Computed values

Within r²SCAN, Na2BaSi2O6 (P21, no. 4) is found to have an avg. on-site spring constant k of Na of 57 N/m, an avg. on-site spring constant k of Ba of 96 N/m, an avg. on-site spring constant k of Si of 751 N/m and an avg. on-site spring constant k of O of 297 N/m.
Within r²SCAN, RbLaF4 (Pnma, no. 62) is found to have an avg. on-site spring constant k of Rb of 52 N/m, an avg. on-site spring constant k of La of 225 N/m and an avg. on-site spring constant k of F of 73 N/m.
Within r²SCAN, Ba3SeO6 (R-3, no. 148) is found to have an avg. on-site spring constant k of Ba of 106 N/m, an avg. on-site spring constant k of Se of 607 N/m and an avg. on-site spring constant k of O of 178 N/m.
Within r²SCAN+U, VMoF6 (R-3) is found to have an avg. on-site spring constant k of V of 396 N/m, an avg. on-site spring constant k of Mo of 420 N/m and an avg. on-site spring constant k of F of 133 N/m.
Within r²SCAN+U, ZrVSi2O7 (C2) is found to have an avg. on-site spring constant k of Zr of 368 N/m, an avg. on-site spring constant k of V of 183 N/m, an avg. on-site spring constant k of Si of 726 N/m and an avg. on-site spring constant k of O of 318 N/m.
MgGa2Se2S2 (R-3m) was studied in r²SCAN+rVV10, where its avg. on-site spring constant k of Mg equals 91 N/m, its avg. on-site spring constant k of Ga equals 170 N/m, its avg. on-site spring constant k of Se equals 132 N/m and its avg. on-site spring constant k of S equals 144 N/m.
Ni7Zn6Ge2 (Fd-3m) was studied in r²SCAN, where its avg. on-site spring constant k of Ni equals 118 N/m, its avg. on-site spring constant k of Zn equals 134 N/m and its avg. on-site spring constant k of Ge equals 121 N/m.
Ca4SnS5 (I4, no. 79) was studied in r²SCAN, where its avg. on-site spring constant k of Ca equals 83 N/m, its avg. on-site spring constant k of Sn equals 67 N/m and its avg. on-site spring constant k of S equals 81 N/m.
AgHg3SbO6 (R-3c, no. 167) was studied in r²SCAN, where its avg. on-site spring constant k of Ag equals 46 N/m, its avg. on-site spring constant k of Hg equals 215 N/m, its avg. on-site spring constant k of Sb equals 525 N/m and its avg. on-site spring constant k of O equals 196 N/m.
CuMg2AlSe4 (I-42m, no. 121) was studied in r²SCAN, where its avg. on-site spring constant k of Cu equals 47 N/m, its avg. on-site spring constant k of Mg equals 102 N/m, its avg. on-site spring constant k of Al equals 168 N/m and its avg. on-site spring constant k of Se equals 130 N/m.
ZnIn2O4 (Pnma) was studied in r²SCAN, where its avg. on-site spring constant k of Zn equals 211 N/m, its avg. on-site spring constant k of In equals 257 N/m and its avg. on-site spring constant k of O equals 193 N/m.
Within r²SCAN+rVV10, bismuth telluride chloride (BiTeCl) (P63mc, no. 186) is found to have an avg. on-site spring constant k of Bi of 98 N/m, an avg. on-site spring constant k of Te of 92 N/m and an avg. on-site spring constant k of Cl of 35 N/m.
Ca3FeN3 (P63/m, no. 176) was studied in r²SCAN, where its avg. on-site spring constant k of Ca equals 108 N/m, its avg. on-site spring constant k of Fe equals 438 N/m and its avg. on-site spring constant k of N equals 157 N/m.
Within r²SCAN, alpha-lithium gallium oxide is found to have an avg. on-site spring constant k of Li of 50 N/m, an avg. on-site spring constant k of Ga of 303 N/m and an avg. on-site spring constant k of O of 206 N/m.
CaSF (Cmce, no. 64) was studied in r²SCAN, where its avg. on-site spring constant k of Ca equals 102 N/m, its avg. on-site spring constant k of S equals 138 N/m and its avg. on-site spring constant k of F equals 72 N/m.
langasite-type BNGS was studied in r²SCAN, where its avg. on-site spring constant k of Ba equals 107 N/m, its avg. on-site spring constant k of Ga equals 357 N/m, its avg. on-site spring constant k of Nb equals 447 N/m, its avg. on-site spring constant k of Si equals 731 N/m and its avg. on-site spring constant k of O equals 258 N/m.
CuIn4SnS8 (R3m, no. 160) was studied in r²SCAN, where its avg. on-site spring constant k of Cu equals 38 N/m, its avg. on-site spring constant k of In equals 118 N/m, its avg. on-site spring constant k of Sn equals 124 N/m and its avg. on-site spring constant k of S equals 109 N/m.
Within r²SCAN+rVV10, Ba4Bi2O (I4mm, no. 107) is found to have an avg. on-site spring constant k of Ba of 56 N/m, an avg. on-site spring constant k of Bi of 53 N/m and an avg. on-site spring constant k of O of 61 N/m.
MnP-type cobalt monophosphide was studied in r²SCAN, where its avg. on-site spring constant k of Co equals 191 N/m and its avg. on-site spring constant k of P equals 208 N/m.
Cu2MnSnTe3S (Cm, no. 8) was studied in r²SCAN+rVV10, where its avg. on-site spring constant k of Cu equals 65 N/m, its avg. on-site spring constant k of Mn equals 92 N/m, its avg. on-site spring constant k of Sn equals 151 N/m, its avg. on-site spring constant k of Te equals 117 N/m and its avg. on-site spring constant k of S equals 131 N/m.
Within r²SCAN, KSrBe2(BO3)2F (P63/m, no. 176) is found to have an avg. on-site spring constant k of K of 51 N/m, an avg. on-site spring constant k of Sr of 119 N/m, an avg. on-site spring constant k of Be of 263 N/m, an avg. on-site spring constant k of B of 643 N/m, an avg. on-site spring constant k of O of 359 N/m and an avg. on-site spring constant k of F of 119 N/m.
Within r²SCAN, LaSb5O12 (R-3m, no. 166) is found to have an avg. on-site spring constant k of La of 152 N/m, an avg. on-site spring constant k of Sb of 482 N/m and an avg. on-site spring constant k of O of 228 N/m.
lithium hexahydroxostannate (Li2Sn(OH)6) (P21/c, no. 14) was studied in r²SCAN, where its avg. on-site spring constant k of Li equals 79 N/m, its avg. on-site spring constant k of Sn equals 466 N/m, its avg. on-site spring constant k of O equals 377 N/m and its avg. on-site spring constant k of H equals 260 N/m.
β-gallium(III) oxide was studied in r²SCAN, where its avg. on-site spring constant k of Ga equals 325 N/m and its avg. on-site spring constant k of O equals 261 N/m.